DFT results

According to DFT-r2SCAN, Y3ScMg (C2/m, no. 12) has a nearest-neighbour spacing d(Sc–Sc) of 3.27 Å and a nearest-neighbour Y–Mg distance of 3.29 Å.
According to DFT-r2SCAN, Ba6PuO8 (Fm-3m, no. 225) has a nearest-neighbour Pu–O distance of 2.26 Å and a nearest-neighbour Ba–O distance of 2.72 Å.
At the DFT-r2SCAN level, Ag2NbV2S6 (P-1, no. 2) shows a nearest-neighbour V–S distance of 2.36 Å, a nearest-neighbour Ag–S distance of 2.42 Å and a nearest-neighbour Nb–S distance of 2.44 Å.
According to DFT-r2SCAN, NaPbIF2 (Cmcm, no. 63) has a nearest-neighbour Na–F distance of 2.30 Å, a nearest-neighbour Pb–F distance of 2.42 Å and a nearest-neighbour Pb–I distance of 3.49 Å.
At the r2SCAN+rVV10 level, In2BiSb (I-42d, no. 122) shows a nearest-neighbour In–Sb distance of 2.83 Å and a nearest-neighbour In–Bi distance of 2.90 Å.
According to r2SCAN+U, Mn13Fe3O32 (C2/m, no. 12) has a nearest-neighbour Fe–O distance of 1.89 Å and a nearest-neighbour Mn–O distance of 1.90 Å.
At the DFT-r2SCAN level, RuIrGaAl (F-43m, no. 216) shows a nearest-neighbour Ir–Ga distance of 2.59 Å, a nearest-neighbour Ru–Al distance of 2.59 Å and a nearest-neighbour Ru–Ga distance of 2.59 Å.
At the DFT-r2SCAN level, SrIr2GaSi (P4/nmm, no. 129) shows a nearest-neighbour Ir–Si distance of 2.43 Å, a nearest-neighbour Ir–Ga distance of 2.56 Å and a nearest-neighbour Sr–Ir distance of 3.17 Å.
According to DFT-r2SCAN, La6ZnIn5 (Cmmm, no. 65) has a nearest-neighbour La–Zn distance of 3.34 Å and a nearest-neighbour La–In distance of 3.37 Å.
According to DFT-r2SCAN, AuAl7 (Fm-3m) has a nearest-neighbour spacing d(Al–Al) of 2.82 Å and a nearest-neighbour Au–Al distance of 2.82 Å.
According to DFT-r2SCAN, V4Rh2Pt3 (C2/m, no. 12) has a nearest-neighbour V–Rh distance of 2.57 Å and a nearest-neighbour V–Pt distance of 2.66 Å.
At the DFT-r2SCAN level, Ag2ScNpO6 (P21/c, no. 14) shows a nearest-neighbour Np–O distance of 2.02 Å, a nearest-neighbour Sc–O distance of 2.10 Å and a nearest-neighbour Ag–O distance of 2.36 Å.
According to DFT-r2SCAN, ordered CaMg0.5Zn1.5In2 (P-4m2, no. 115) has a nearest-neighbour Zn–In distance of 2.60 Å, a nearest-neighbour Mg–In distance of 2.82 Å and a nearest-neighbour Ca–Zn distance of 3.31 Å.
At the r2SCAN+rVV10 level, Sr4YS5 (I4/m, no. 87) shows a nearest-neighbour Y–S distance of 2.80 Å and a nearest-neighbour Sr–S distance of 2.94 Å.
According to DFT-r2SCAN, CaPt3B (P4mm, no. 99) has a nearest-neighbour Pt–B distance of 2.03 Å and a nearest-neighbour Ca–Pt distance of 2.87 Å.
At the DFT-r2SCAN level, SrZnP14 (Pnma, no. 62) shows a nearest-neighbour spacing d(P–P) of 2.19 Å, a nearest-neighbour Zn–P distance of 2.40 Å and a nearest-neighbour Sr–P distance of 3.05 Å.
According to DFT-r2SCAN, Cu3Si2 (R-3m) has a nearest-neighbour Cu–Si distance of 2.46 Å.
According to r2SCAN+U, Li4CuNi3O8 (C2/m) has a nearest-neighbour Cu–O distance of 1.85 Å, a nearest-neighbour Ni–O distance of 1.88 Å and a nearest-neighbour Li–O distance of 1.99 Å.
According to DFT-r2SCAN, Fe6CoSi (P4/mmm, no. 123) has a nearest-neighbour Fe–Co distance of 2.44 Å, a nearest-neighbour spacing d(Fe–Fe) of 2.44 Å and a nearest-neighbour Fe–Si distance of 2.47 Å.
At the r2SCAN+rVV10 level, YbTc2O8 (P-3m1, no. 164) shows a nearest-neighbour Tc–O distance of 1.69 Å and a nearest-neighbour Yb–O distance of 2.25 Å.
According to DFT-r2SCAN, NaPtF6 (R-3, no. 148) has a nearest-neighbour Pt–F distance of 1.90 Å and a nearest-neighbour Na–F distance of 2.29 Å.
At the DFT-r2SCAN level, Sc4CuAgGa2 (R-3m, no. 166) shows a nearest-neighbour Sc–Cu distance of 2.81 Å, a nearest-neighbour Sc–Ga distance of 2.85 Å and a nearest-neighbour Sc–Ag distance of 2.92 Å.
According to DFT-r2SCAN, Ti4PdAu (P4/mmm, no. 123) has a nearest-neighbour Ti–Pd distance of 2.73 Å, a nearest-neighbour spacing d(Ti–Ti) of 2.80 Å and a nearest-neighbour Ti–Au distance of 2.83 Å.
According to DFT-r2SCAN, MoRhPd2 (P4mm, no. 99) has a nearest-neighbour Mo–Rh distance of 2.64 Å and a nearest-neighbour spacing d(Pd–Pd) of 2.75 Å.
At the r2SCAN+rVV10 level, Ti(SO4)2 (titanium disulfate) (C2/m, no. 12) shows a nearest-neighbour S–O distance of 1.42 Å and a nearest-neighbour Ti–O distance of 1.95 Å.
According to DFT-r2SCAN, Ti2Ni4Cu3 (P-3m1, no. 164) has a nearest-neighbour Ni–Cu distance of 2.47 Å and a nearest-neighbour Ti–Ni distance of 2.48 Å.
According to DFT-r2SCAN, CrAl2 (Pnma) has a nearest-neighbour Cr–Al distance of 2.67 Å and a nearest-neighbour spacing d(Al–Al) of 2.71 Å.
According to DFT-r2SCAN, Ca2MgPt3Ga4 (P-4m2, no. 115) has a nearest-neighbour Pt–Ga distance of 2.48 Å, a nearest-neighbour Mg–Ga distance of 2.64 Å and a nearest-neighbour Ca–Pt distance of 3.18 Å.
At the DFT-r2SCAN level, Ca6Ir2Ag (Immm) shows a nearest-neighbour spacing d(Ir–Ir) of 2.58 Å, a nearest-neighbour Ca–Ir distance of 2.83 Å, a nearest-neighbour Ir–Ag distance of 2.90 Å and a nearest-neighbour Ca–Ag distance of 3.23 Å.
At the r2SCAN+rVV10 level, Tl6SBr4 (P4/mnc) shows a nearest-neighbour Tl–S distance of 2.85 Å and a nearest-neighbour Tl–Br distance of 3.27 Å.
According to r2SCAN+rVV10, HgTl2Te (R-3m) has a nearest-neighbour Hg–Tl distance of 3.22 Å and a nearest-neighbour Tl–Te distance of 3.28 Å.
According to r2SCAN+rVV10, (NH4)2Zn5(HPO3)6·4H2O (P-1, no. 2) has a nearest-neighbour H–O distance of 0.97 Å, a nearest-neighbour N–H distance of 1.03 Å, a nearest-neighbour H–P distance of 1.39 Å, a nearest-neighbour P–O distance of 1.52 Å and a nearest-neighbour Zn–O distance of 1.91 Å.